amorphous SiO2 with a surface OH density of 4.1 nm⁻², etch step (*O)SiF3 + COF2(g) → *OCOF + SiF4(g) (COF2 breaking the last Si-O back bond; once the site has reacted with 2 HF), at the silicon atom originally bound to fluorine at 1.56, 1.57 and 1.57 Å and to oxygen at 1.60 Å, with the 1.60 Å bond being cleaved, 1.45 nm² slab model by r2SCAN+rVV10 (remark: one patch of a glass that a learned potential made; one site of one small amorphous model; the surface is metastable, as it has a lower form) → vacuum-referenced energy of the slab's highest occupied state after reaction and desorption of any volatile product -7.92 eV, position of the slab's lowest empty electronic level after the step and loss of any gaseous product (vacuum level set to zero) -1.66 eV, shift in the out-of-plane dipole per cell relative to the pre-step surface (positive toward vacuum, after reaction and loss of any volatile product) 0.06 e Å
amorphous InGaO_x (In/Ga = 1/5), O atom (of a hydroxyl; neighbours Ga at 1.89 Å (which has 4 O), Ga at 2.00 Å (5 O); H at 0.967 Å; 0.97 Å from the defect) at interstitial H (charge +1; as a hydroxyl; nearest metals Ga at 2.5 Å, Ga at 2.5 Å, Ga at 2.7 Å, Ga at 2.8 Å and Ga at 3.1 Å) by LAK on r2SCAN geometries (remark: such values missed their lab check; a learned potential made the glass; the sign means little, as η is near 1) → ¹⁷O quadrupolar coupling constant C_Q -7.38 MHz, asymmetry ηQ of the quadrupole coupling tensor 0.94
the gas-phase insertion SiF4 + SiH2 → SiH2FSiF3 by ωB97X-D3(BJ) → Si···F separation in the product after cleavage of this bond 3.22 Å, Mayer bond index for the cleaved Si-F bond in the product 0.00, Si-Si distance (new bond in the product) 2.33 Å, Si-Si Mayer bond order (new bond in the product) 0.92, r_Si–F (new bond, product geometry) 1.61 Å, Si-F Mayer BO (bond formed, product) 1.08
gaseous ZnCl2(PH3), name: dichloro(phosphine)zinc by PBE0-D3(BJ)//ωB97X-D3(BJ) (remark: not checked against measurements; DFT may falsely share the charge between the ion's pieces) → adiabatic IE to a weakly bound cationic complex of fragments 9.43 eV
gaseous Zr(NMe2)2(OH)⁻, singlet, anion of: bis(dimethylamido)(hydroxo)zirconium by PBE0-D3(BJ)//ωB97X-D3(BJ) → singlet–triplet electronic energy gap (ET − ES) 0.43 eV
monoclinic InGaZnO4 (P2/m), gallium-site vacancy, Ga and Zn ordered in rows, charge 0, spin 1/2, about C1 symmetry, nucleus: In with 6 O at 2.13 to 2.22 Å, 4.74 Å from the atom with the most spin by r2SCAN on HSE06 geometries (remark: the state is in doubt) → Voronoi spin population of the atom 0.000 electrons
O at the coincidence interface of Mo(110) with bcc Ta(110), most stable site, one solute atom per 0.63 nm², matched at 9:8 surface cells, rotated by 19.5°, Ta strained by 1.1% and 1.1% by DFT-r2SCAN (remark: an idealized interface, with no sites tried inside the Ta; an atom of the conductor has entered the other material) → distance from the O solute to the nearest Ta atom 1.99 Å, Bader charge of solute O -1.41 e, Voronoi cell volume of the O solute 10.3 Å³
a-In–Ga–Zn–O with cation ratio In:Ga:Zn = 2:1:3, Zn atom (bonded to 5 O at 1.91 to 2.45 Å), pristine, quenched model 2 by DFT-r2SCAN (remark: such values missed their lab check; a learned potential made the glass) → C_Q(⁶⁷Zn) -22.2 MHz, asymmetry ηQ of the quadrupole coupling tensor 0.32